Simulation summary

Formula; Symmetry; Case; Theory; Remark; Result
abstraction reaction HfF4 + GeH3 → HfF3 + GeH3F in the gas phase; -; -; ωB97X-D3(BJ); -; "Δ_rS(298 K, 1 bar) 14.1 J/(mol K); ZPE correction to ΔH_rxn 6.8 kJ/mol"
the aqueous cleavage of the Si-N bond of Si(OH)3-N(CH3)SiH3 (a cluster model of SiCN) by F⁻; -; 3 further explicit waters, etchant at 1 mol/L, associative path; ωB97M-V/SMD//B3LYP-D4; "this method missed its lab check; ωB97M-V's Si-N barriers are far below those from measured etch rates"; "in vacuo electronic energy contribution to the free energy of activation at 25 °C -85.5 kJ/mol; contribution of implicit solvation to the free energy of activation at 25 °C 68.8 kJ/mol; ZPE part of the Gibbs barrier (25 °C) 10.5 kJ/mol; thermal enthalpy contribution to the Gibbs free energy of activation at 25 °C -9.1 kJ/mol; entropic contribution (−TΔS‡) to the Gibbs free energy of activation at 25 °C 76.8 kJ/mol"
tetragonal BaTiO3; P4mm; interstitial manganese atom; r²SCAN with HSE06 band edges; "the perfect host is probably unstable at 0 K; a lower state may be missing; such peaks were too low in GaN"; luminescence peak if a centre of charge +2 captures a hole radiatively 2.33 eV
amorphous Al2O3 between TaN(001) electrodes; -; model's 68 O atoms bonded to three Al in the amorphous Al2O3 in a stack; PBEsol on r²SCAN geometries; "atoms' shifts narrowly missed their lab check; one small model of the interface; the stack has a lower, rebuilt form; the shift's zero is unsure by a few tenths of an eV"; "average initial-state O 1s chemical shift referenced to the mean peak position in amorphous Al2O3 between 3 and 5.5 Å from the metal 0.06 eV; minimum initial-state ΔE_B(O 1s) relative to the mean E_B at 3–5.5 Å from the metal in amorphous Al2O3 -0.74 eV; maximum O 1s initial-state CLS with respect to the average line position 3–5.5 Å from the metal in a-Al2O3 1.10 eV"
manganese at a Σ3 (112)[1-10] symmetrical tilt grain boundary in face-centered cubic iridium; -; substitutional solute on the Ir site, 5.52 atoms nm⁻²; LDA + Landauer transport; "the same calculation in r2SCAN missed its lab check on pure metals' clean boundaries; what a magnetic solute adds depends strongly on the functional; may not be converged"; "solute-induced increase in specific grain boundary resistance 0.143 fΩ m²; RA product 0.700 fΩ m²; average reflection probability R 58.5 %; Landauer conductance per unit cross-sectional area 0.8369 ×10¹⁵ S/m²"
diamond(100)-(2×1) with each dimer atom capped by one H; -; etch step (*C)2(*CH)CH + H2O(g) → (*C)2(*CH)C(OH) + H2(g) (H2O replacing H), lateral cell size: 1.01 nm²; r²SCAN+rVV10; not checked against measurements; "binding energy of the reactant to the surface (negative if bound) -0.13 eV; ΔE_rxn with reactants and products at infinite separation 0.78 eV; energy of the adsorbed products relative to the separated reactants 0.72 eV; desorption energy of the gas-phase product 0.06 eV"
O vacancy plus H close to the interface between Al2O3 and the (0001) face of GaN; -; GaN(0001)/a-Al2O3, Ga face, interface 1, distance 1.1 Å into a-Al2O3; HISS; "one site in one model; includes a wider rearrangement of the stack; a lower structure may be missing; not checked against measurements"; passivation energy ΔE_pass w.r.t. molecular H2 at E_F − E_VBM = E_g/2 in GaN (< 0 if exothermic) -0.41 eV
Cd-doped wurtzite ZnO with Cd on 8.33% of cation sites; -; film orientation (0001), -1% biaxial strain, Zn44Cd4O48 simulation cell, one quasi-random structure; r²SCAN+rVV10; not checked against measurements; electromechanical coupling coefficient k_t² 7.3 %
SiO2 on the polar faces of GaN; -; "N atom (bonded to 1 Ge at 1.79 Å and 3 Ga at 1.97 to 2.01 Å; bonded to the added Ge; 1.6 Å into the GaN from the interface at the Ga face (0001) of GaN) at a Ga dangling bond (backed by three N) with Ge in place of the Ga (charge +2; 1.2 Å into the GaN from the interface at the Ga face (0001) of GaN) in a stack"; r²SCAN ΔSCF on HSE06 geometries; "atoms' shifts narrowly missed their lab check; one small model of the interface"; N 1s BE shift vs. the same atom without the defect 2.06 eV
Ru2Al3; I4/mmm; rhenium diffusion by exchange with a vacancy, Ru-substitutional, in a pair with V_Ru, rich limits at Δμ_i = 0 or zero vacancy formation energy, whichever is reached first, without other compounds; RPBE on r²SCAN geometries; "the same calculation in r2SCAN missed its lab check; diffusion in real samples may be far faster"; "activation energy of diffusion with equilibrium vacancies, Ru-rich 4.90 eV; activation energy of diffusion with equilibrium vacancies, Al-rich 3.21 eV"
MoSi2; I4/mmm; La migration by the vacancy mechanism, on Si's site, paired with a vacancy of Si; optB86b-vdW on r²SCAN geometries; "not checked against measurements; may not be converged with the cell's size"; E_b(solute–vacancy), with E_b > 0 for attraction 2.24 eV
unmodified molybdenum (110); -; ordered monolayer of C6H6O (R-OH → RO* + ½ H2, R = phenyl), 4.09 molecules per square nanometre, with 2 in the computational cell; rev-vdW-DF2; "not checked against measurements; a ring has leant over, and binds through its carbons"; "energy change per molecule on reaction of the gas with the uncoated surface (negative if energy is released) -2.12 eV; area-normalized reaction energy with respect to the uncoated substrate and the vapor (negative values favorable) -8.7 eV/nm²"
bare Si(100), with buckled dimers (p(2×2)); -; etch step CF3I(g) → CF3 (on 1 Si) + I (on 1 Si) (CF3I breaking its C-I bond), 1.18 nm² cell; r²SCAN+rVV10; not checked against measurements; "binding energy of the reactant to the surface (negative if bound) -0.72 eV; E(product) − E(separated reactants) -3.41 eV; E_product,min − E_reactants for the same dissociation, product bonding not necessarily as written -3.59 eV"
reaction HfH(NH2)CpCl2* → HfH(NH2)Cl2* + (Cp)* on Hf/N-terminated HfN(100); -; -; optB88-vdW//rev-vdW-DF2; this method puts whole depositions too far uphill; surface reaction energy ΔE, each adsorbate in its own cell -0.31 eV
WOF4 + H2O2 → WO(OOH)F3 + HF (gas-phase protonolysis); -; -; transition-state theory with Eckart tunneling on PW6B95-D3(BJ)//ωB97X-D3(BJ); the same calculation in ωB97M-V missed its lab check on rates; "common logarithm of the high-pressure limiting rate coefficient in cm³ molecule⁻¹ s⁻¹ at 100 °C -19.0; common logarithm of the high-pressure limiting rate coefficient in cm³ molecule⁻¹ s⁻¹ at 200 °C -17.9; common logarithm of the high-pressure limiting rate coefficient in cm³ molecule⁻¹ s⁻¹ at 300 °C -17.2; common logarithm of the high-pressure limiting rate coefficient in cm³ molecule⁻¹ s⁻¹ at 400 °C -16.6"
Ni2Si; Pnma; manganese diffusion by exchange with a vacancy, substitutional on the Ni site, paired with a Ni vacancy, b < a < c setting, chemical potentials limited by the elemental phases or spontaneous vacancy formation, competing compounds neglected; RPBE on r²SCAN geometries; "the same calculation in r2SCAN missed its lab check; diffusion in real samples may be far faster"; "activation energy of diffusion with equilibrium vacancies, Ni-rich 2.28 eV; activation energy of diffusion with equilibrium vacancies, Si-rich 1.51 eV"
O interstitial near the Al2O3/4H-SiC(0001) interface; -; 0.4 Å into the amorphous Al2O3 from interface 2, the C face, (000-1), of 4H-SiC against Al2O3, bonded to 3 Si at charge +2, bonded to 2 Al + 1 C at charge -2; HISS; "one site in one model; a metastable level in HSE06; includes a wider rearrangement of the stack; the defect moves or rebonds away from this site; its depth differs with its charge; the same calculation in HSE06 missed its lab check"; "E_t − E_v (+2/+1), 4H-SiC 2.24 eV; E_t − E_v (+1/0), 4H-SiC 1.63 eV"
monoclinic ZrO2; -; beryllium-for-zirconium substitution, charge 0, atom: Be with 3 O at 1.54 to 1.61 Å and 1 Zr at 2.79 Å, part of the defect; r2SCAN meta-GGA; metastable, as the same atoms form a lower defect; net Bader charge on Be in the ground state 1.72 e
hydroxylated α-Al2O3(0001) slab carrying 15.3 bridging OH groups per square nanometre; -; "reaction O-H* + (O)2Zr(NEtMe)2* → (O)3Zr(NEtMe)* + HNEtMe (later ligand exchange; following O-H* + Zr(NEtMe)4 → O-Zr(NEtMe)3* + HNEtMe and then O-H* + O-Zr(NEtMe)3* → (O)2Zr(NEtMe)2* + HNEtMe; the grafted Zr is bonded to two O and one OH of the surface), computational cell spanning 1.37 nm^2"; r²SCAN+rVV10; charges from the smooth valence density; "QTAIM charge on the reacting O atom at the transition state -1.50 e; QTAIM charge on the reacting H atom at the transition state 0.58 e; QTAIM charge on the reacting Zr atom at the transition state 2.53 e; QTAIM charge on the reacting N atom at the transition state -1.30 e"
aqueous [Ce(C2O4)2(OH)(H2O)4]²⁻; -; "capped square antiprismatic, doublet, ligand bound by 4 carboxyl O; ligand, in any protonation state: oxalate"; B3LYP-D4/C-PCM with 12 explicit outer waters; -; "average Ce–O(carboxyl) bond length 2.532 angstrom; average cerium–hydroxide bond distance 2.484 angstrom; average Ce–OH₂ bond length 2.697 angstrom; number of H-bonds donated by the solute to the outer waters 6; number of H-bonds accepted from outer-shell waters 10"
vapor-phase ligand metathesis of SnH2Cl2 with AlH3 giving SnH3Cl and AlH2Cl; -; -; ωB97X-D3(BJ); -; "bond length r(Sn–Cl) (reactant 1, reacting bond) 2.31 angstrom; Mayer bond order in reactant 1 of the Sn–Cl bond involved in the reaction 0.98; q_Hirshfeld(Sn) in the first reactant 0.52 e; reacting Al-H bond distance in reactant 2 1.59 angstrom; Al–H Mayer bond order in the second reactant (reacting bond) 0.95; Al Hirshfeld charge (reactant 2) 0.49 e"
alpha-quartz SiO2; P3221; gallium-carbon pair (Ga_{Si}–C_{Si}), ground-state structure at each charge state q; DD-r²SCAN; "its two charges lie on unlike sites or axes; not checked against measurements"; "E(0/1-) - E_VBM 3.98 eV; pressure coefficient of ε(0/-1) − E_V -111 meV/GPa; pressure dependence of the (0/-1) level depth below E_C, d(E_C − E_T)/dP 240 meV/GPa"
gas-phase oxidative addition Ir(C2H4)Cp + HBr → IrH(C2H4)CpBr; -; -; ωB97M-V//ωB97X-D3(BJ); this method missed its lab check on transition metals' reaction enthalpies; "ΔH_rxn at 298 K -212.7 kJ/mol; Gibbs free energy change for the reaction at 100 °C and 1 bar -155.9 kJ/mol; Gibbs free energy change for the reaction at 200 °C and 1 bar -140.4 kJ/mol; Gibbs free energy change for the reaction at 300 °C and 1 bar -124.9 kJ/mol; Gibbs free energy change for the reaction at 400 °C and 1 bar -109.4 kJ/mol"
YAl3N4; Cm; bromine-for-nitrogen substitution, ordered-alloy cell, site 2a, Al coordination number 4, mean distance to these Al atoms 2.02 Å, with elemental reference states as the atomic chemical potentials; rev-vdW-DF2 with HSE06 band edges; "a lower state may be missing; not converged with the cell's size; not checked against measurements"; "defect formation energy E^f for a mid-gap Fermi level 0.70 eV; preferred defect charge q with the electron chemical potential at mid-gap 2 e"
ordered Mg0.125Zn0.875Se; F-43m; tin-for-zinc substitution, ordered alloy, Wyckoff position 4b, coordinated by 4 Se at an average distance of 2.47 Å; DD-RSH-CAM; -; "shortest Sn–Se bond length, q = +2 2.55 angstrom; off-center distance of the Sn dopant, charge state +2 0.01 angstrom; shortest Sn–Se bond length, q = +1 2.67 angstrom; off-center distance of the Sn dopant, charge state +1 0.03 angstrom; shortest Sn–Se bond length, q = 0 2.76 angstrom; off-center distance of the Sn dopant, charge state 0 0.40 angstrom"
otherwise clean GaN(10-10); -; "reaction SiH2Cl2(g) + NH2* → NH(SiH2Cl)* + HCl(g) (exchange with a surface group; the two bonds swap partners) at a surface Ga atom, a neighbouring N bears H, 1.32 nm² cell"; r²SCAN+rVV10; "not checked against measurements; a barrierless path may exist; a lower path may exist"; "energy barrier measured from an intermediate 1.57 eV; apparent barrier referenced to separated reactants -0.65 eV; reverse activation barrier with an intermediate as starting state 1.18 eV; overall activation energy, largest rise from any state to a later one, with desorption included 1.79 eV"
bixbyite In2O3; Ia-3; silicon-for-oxygen substitution, q = +4, Si displaced from the lattice site on relaxation, similar to a vacancy–interstitial complex, without phonon–carrier scattering; r²SCAN + T-matrix and Boltzmann transport; "this method missed its lab check on dopants that give free carriers; the defect's scattering is probably a little low"; "number density of defects degrading the 300 K lattice thermal conductivity by 10% 4.9e+18 per cm³; number density of defects degrading the 300 K lattice thermal conductivity by 50% 8.5e+19 per cm³"
clean (111)-oriented Cu2O surface; -; "O atom (in C5HF6O2; bonded to C, and to Cu of the surface; one of 2 alike) of reacted hexafluoroacetylacetone (enol) (split into C5HF6O2 (on Cu) and H (on O)), coverage 0.81 × 10¹⁴ cm⁻²"; HSE06 ΔSCF on r²SCAN+rVV10 geometries; "its lab check passed, but had no case like this; another termination may be more stable; the surface is metastable, as it has a lower form; includes a rearrangement of the slab; other products may be lower; less sure, as electrons probably drifted into a level that the hole pulls down"; "O 1s BE (vs. E_vac of the adsorbate-free surface, one-point calibration to experiment) 537.40 eV; binding energy offset of the oxygen 1s photoemission peak from the substrate's own peak 1.73 eV"
the reaction TiCpCl3* → TiCpCl2* + Cl* on Si/Ti-terminated Ti5Si3(0001); -; -; optB88-vdW//rev-vdW-DF2; "this method puts whole depositions too far uphill; the program warned about an electronic state; an adsorbate's ring lies on the surface, and has nearly left its metal"; surface reaction energy ΔE, each adsorbate in its own cell -2.40 eV
TaC; Fm-3m; antimony diffusion by exchange with a vacancy, substituting for Ta, as a complex with a vacant Ta site; PBEsol on r²SCAN geometries; not checked against measurements; E_b(solute–vacancy), with E_b > 0 for attraction 0.10 eV
orthorhombic Hf0.5Zr0.5O2(100) on amorphous SiO2; -; "Zr atom (bonded to 2 H at 1.89 to 1.91 Å and 6 O at 2.06 to 2.42 Å; bonded to the added H; 1.5 Å into the orthorhombic Hf0.5Zr0.5O2 from the interface) at an O vacancy with added 2 H (charge 0; 0.9 Å into the orthorhombic Hf0.5Zr0.5O2 from the interface) in a stack"; r²SCAN ΔSCF on HSE06 geometries; "atoms' shifts narrowly missed their lab check; one small model of the interface; the alloy is an ordered stand-in"; Zr 3d core-level shift vs. the average line in pristine orthorhombic Hf0.5Zr0.5O2 -0.50 eV
Si52N56H16 supercell representing Si-rich amorphous SiN:H with 13 at% H; -; reaction Si-N + HBr → Si-Br + H-N of one molecule with one Si-N bond, at one 1.74 Å bond picked for a low transition state and for a low product, with the attacked Si bonded to 2 N and 2 Si, and the leaving N to 1 H and 2 Si at angles of 113° and 138° to the bond; transition-state theory on r²SCAN+rVV10; "not checked against measurements; the glass is a bond-switching model; the attacked bond doesn't fully break; no tunnelling or back reaction"; log₁₀ A (pre-exponential factor A in s⁻¹, with zero-point correction, 900 °C) 12.4